Sr2Cu2SbP in P-6m2 was studied in r2SCAN, where its real permittivity ε′ at 633 nm equals 21 and its absorptive part ε2 of the complex permittivity for 633 nm light equals 13. NbPSe in Immm, #71 was studied in r2SCAN, where its real permittivity ε′ at 633 nm equals 14 and its absorptive part ε2 of the complex permittivity for 633 nm light equals 13. Cu2ZrIn in P63/mmc was studied in r2SCAN, where its real permittivity ε′ at 633 nm equals 8.8 and its absorptive part ε2 of the complex permittivity for 633 nm light equals 29. Within r2SCAN, La2RhGa10 in I4/mmm, #139 is found to have a real permittivity ε′ at 633 nm of -3.7 and an absorptive part ε2 of the complex permittivity for 633 nm light of 30. Sr3Al2Si3 in Cmcm, #63 was studied in r2SCAN, where its real permittivity ε′ at 633 nm equals 7.3 and its absorptive part ε2 of the complex permittivity for 633 nm light equals 13. Y4NiSeS2 in P2/m, #10 was studied in r2SCAN, where its real permittivity ε′ at 633 nm equals 2.4 and its absorptive part ε2 of the complex permittivity for 633 nm light equals 7.9. Zr2Co3Sn in P63/mmc, #194 was studied in r2SCAN, where its real permittivity ε′ at 633 nm equals 4.6 and its absorptive part ε2 of the complex permittivity for 633 nm light equals 23. Within r2SCAN, OsAl in Pm-3m, #221 is found to have a real permittivity ε′ at 633 nm of -9.6 and an absorptive part ε2 of the complex permittivity for 633 nm light of 2.3. LiAg in I41/amd, #141 was studied in r2SCAN, where its real permittivity ε′ at 633 nm equals -16 and its absorptive part ε2 of the complex permittivity for 633 nm light equals 7.5. MgIr6Ga5 in Cmmm, #65 was studied in r2SCAN, where its real permittivity ε′ at 633 nm equals 3.4 and its absorptive part ε2 of the complex permittivity for 633 nm light equals 17. Within r2SCAN, Ru2SnGe in P4/mmm, #123 is found to have a real permittivity ε′ at 633 nm of 6.8 and an absorptive part ε2 of the complex permittivity for 633 nm light of 19. Within r2SCAN, CaTa2Ir2 in I4/mmm is found to have a real permittivity ε′ at 633 nm of 4.0 and an absorptive part ε2 of the complex permittivity for 633 nm light of 13.